First-principles data

| formula | space group | theory | result |
|---|---|---|---|
| tetragonal Fr₃Na(O₂)₄ | I4̄2m | r2SCAN meta-GGA | average atomic basin volume of francium from Bader analysis 40.5 Å³; average atomic basin volume of sodium from Bader analysis 9.0 Å³; average atomic basin volume of oxygen from Bader analysis 17.5 Å³ |
| ZnNi4O6 | Cmcm | r²SCAN+U | average atomic basin volume of zinc from Bader analysis 8.8 Å³; average atomic basin volume of nickel from Bader analysis 8.0 Å³; average atomic basin volume of oxygen from Bader analysis 10.2 Å³ |
| La2NiCu3Sb4 | P-4m2 | r2SCAN meta-GGA | average atomic basin volume of lanthanum from Bader analysis 23.2 Å³; average atomic basin volume of nickel from Bader analysis 15.9 Å³; average atomic basin volume of copper from Bader analysis 15.4 Å³; average atomic basin volume of antimony from Bader analysis 26.6 Å³ |
| monoclinic Pt₂Cu₅Au₂ | C2/m | r2SCAN meta-GGA | average atomic basin volume of platinum from Bader analysis 17.5 Å³; average atomic basin volume of copper from Bader analysis 10.8 Å³; average atomic basin volume of gold from Bader analysis 17.2 Å³ |